First-principles data

Li2AsHS4 in Pmn21 by r2SCAN shifted to the HSE06 gap => refractive index n along [100] at λ = 589 nm 2.15, refractive index nb at 589 nm 2.16, c-axis refractive index at 589 nm 2.15
Cs2CeAc2S6 in C2/m by r2SCAN+rVV10 shifted to the HSE06 gap => n(589 nm, E ⊥ ab) 2.07, refractive index n along [100] at λ = 589 nm 2.28, refractive index nb at 589 nm 2.29
KNbS4 in C2/c by r2SCAN+rVV10 shifted to the HSE06 gap => principal refractive index at 589 nm (19° from a) 2.58, refractive index nb at 589 nm 2.71, principal refractive index at 589 nm (axis inclined 16° to c) 3.40
chalcopyrite CaGeN2 by r2SCAN shifted to the HSE06 gap => ordinary refractive index at 589 nm 2.31, c-axis refractive index at 589 nm 2.23
C12H19CuN5O2S in P-1 by r2SCAN+rVV10 shifted to the HSE06 gap => principal refractive index at 589 nm (20° from a) 1.66, refractive index for 589 nm light polarised at an angle of 23° to the b-axis 1.90, principal refractive index at 589 nm (axis inclined 31° to c) 1.97
LiTlRuBr6 in P312 by r2SCAN+rVV10 shifted to the HSE06 gap => ordinary refractive index at 589 nm 2.65, c-axis refractive index at 589 nm 2.71
LaBiO2S in P3m1 by r2SCAN shifted to the HSE06 gap + spin-orbit coupling => ordinary refractive index at 589 nm 2.76, c-axis refractive index at 589 nm 2.81
TlAgAu2F8 in I-4 by r2SCAN shifted to the HSE06 gap => ordinary refractive index at 589 nm 2.23, c-axis refractive index at 589 nm 1.70
BaZnMnF7 in P21/c by r2SCAN+U shifted to the HSE06 gap => principal refractive index at 589 nm (20° from a) 1.54, refractive index nb at 589 nm 1.58, principal refractive index at 589 nm (axis inclined 24° to c) 1.61
Ca3Cd2O5 in C2/m by r2SCAN shifted to the HSE06 gap => index of refraction at 589 nm approximately perpendicular to the bc-plane 2.03, principal refractive index at 589 nm (axis inclined 10° to c) 2.04, refractive index nb at 589 nm 2.04
Na4Au2BiP in Amm2 by r2SCAN shifted to the HSE06 gap + spin-orbit coupling => refractive index n along [100] at λ = 589 nm 2.58, refractive index nb at 589 nm 3.25, c-axis refractive index at 589 nm 4.46
CsTlSnSe2 in C2/m by r2SCAN+rVV10 shifted to the HSE06 gap => principal refractive index at 589 nm (21° from a) 2.76, principal refractive index at 589 nm (axis inclined 57° to c) 2.82, refractive index nb at 589 nm 2.86
CaGa2I6 in R3 by r2SCAN+rVV10 shifted to the HSE06 gap => ordinary refractive index at 589 nm 2.23, c-axis refractive index at 589 nm 2.17
V4O5F7 in P1 by r2SCAN+U shifted to the HSE06 gap => principal refractive index at 589 nm (33° from a) 1.95, principal refractive index at 589 nm (axis inclined 9° to c) 2.01, refractive index for 589 nm light polarised at an angle of 32° to the b-axis 2.20
Co15O28 in P-1 by r2SCAN+U shifted to the HSE06 gap => principal refractive index at 589 nm (52° from a) 2.58, principal refractive index at 589 nm (40° from a) 3.65, principal refractive index at 589 nm (axis inclined 36° to c) 3.87
C20H28N8Na2NiO6 in P-1 by r2SCAN+rVV10 shifted to the HSE06 gap => principal refractive index at 589 nm (20° from a) 1.58, principal refractive index at 589 nm (axis inclined 35° to c) 1.64, refractive index for 589 nm light polarised at an angle of 56° to the b-axis 1.79
KTl2BiBr6 in R3 by r2SCAN+rVV10 shifted to the HSE06 gap => ordinary refractive index at 589 nm 2.14, c-axis refractive index at 589 nm 2.10
C15H20Cl2N2Ru in P-1 by r2SCAN+rVV10 shifted to the HSE06 gap => principal refractive index at 589 nm (22° from a) 1.78, refractive index for 589 nm light polarised at an angle of 6° to the b-axis 1.84, principal refractive index at 589 nm (axis inclined 27° to c) 1.88
CsAgGa2Br8 in P-3 by r2SCAN+rVV10 shifted to the HSE06 gap => ordinary refractive index at 589 nm 1.93, c-axis refractive index at 589 nm 1.92
K2Cu2TiTe4 in C222 by r2SCAN+rVV10 shifted to the HSE06 gap => refractive index n along [100] at λ = 589 nm 3.50, refractive index nb at 589 nm 3.65, c-axis refractive index at 589 nm 3.67
Tl2AgCaCl5 in Cmc21 by r2SCAN+rVV10 shifted to the HSE06 gap => refractive index n along [100] at λ = 589 nm 2.02, refractive index nb at 589 nm 2.02, c-axis refractive index at 589 nm 2.00
YUSe4 in C2/m by r2SCAN+rVV10 shifted to the HSE06 gap => principal refractive index at 589 nm (5° from a) 2.94, refractive index nb at 589 nm 3.42, RI at 589 nm (close to the ab-plane normal) 3.66
SrYb(OH)2Br2 in P3m1 by r2SCAN shifted to the HSE06 gap => ordinary refractive index at 589 nm 1.85, c-axis refractive index at 589 nm 1.87
Ba4MnRuO8 in Cmmm by r2SCAN+U shifted to the HSE06 gap => refractive index n along [100] at λ = 589 nm 2.44, refractive index nb at 589 nm 2.41, c-axis refractive index at 589 nm 2.44
C17H38N4O3 in P1 by r2SCAN+rVV10 shifted to the HSE06 gap => principal refractive index at 589 nm (9° from a) 1.58, principal refractive index at 589 nm (axis inclined 24° to c) 1.60, refractive index for 589 nm light polarised at an angle of 58° to the b-axis 1.60
RbSiS3 in P-1 by r2SCAN+rVV10 shifted to the HSE06 gap => principal refractive index at 589 nm (axis inclined 6° to c) 2.04, refractive index for 589 nm light polarised at an angle of 22° to the b-axis 2.20, principal refractive index at 589 nm (48° from a) 2.50
C8H8N2 in P212121 by r2SCAN+rVV10 shifted to the HSE06 gap => refractive index n along [100] at λ = 589 nm 1.86, refractive index nb at 589 nm 1.77, c-axis refractive index at 589 nm 2.05
Li2FeV(PO4)2(OH)2 in P-1 by r2SCAN+U shifted to the HSE06 gap => refractive index for 589 nm light polarised at an angle of 28° to the b-axis 1.80, principal refractive index at 589 nm (28° from a) 1.83, principal refractive index at 589 nm (axis inclined 34° to c) 1.85
Rb2Y2NpS6 in C2/m by r2SCAN+rVV10 shifted to the HSE06 gap => n(589 nm, E ⊥ ab) 2.03, refractive index n along [100] at λ = 589 nm 2.20, refractive index nb at 589 nm 2.21
K3La2PrS6 in C2/m by r2SCAN+rVV10 shifted to the HSE06 gap => principal refractive index at 589 nm (axis inclined 34° to c) 2.15, principal refractive index at 589 nm (50° from a) 2.30, refractive index nb at 589 nm 2.30
La2YAuTe5 in Cmc21 by r2SCAN shifted to the HSE06 gap + spin-orbit coupling => refractive index n along [100] at λ = 589 nm 3.85, refractive index nb at 589 nm 4.01, c-axis refractive index at 589 nm 3.96
CuMg3O4 in Cmmm by r2SCAN shifted to the HSE06 gap => refractive index n along [100] at λ = 589 nm 1.86, refractive index nb at 589 nm 1.90, c-axis refractive index at 589 nm 1.82